DFT results

zinc indium selenide (ZnIn2Se4) (space group P-42m, #111) / optB88-vdW+U (remark: without LO-TO splitting) / highest Γ-point phonon frequency 206 1/cm
ordered W0.5Mo0.5Pt2 (space group P4/mmm, #123) / DFT-r2SCAN (remark: without LO-TO splitting) / highest Γ-point phonon frequency 232 1/cm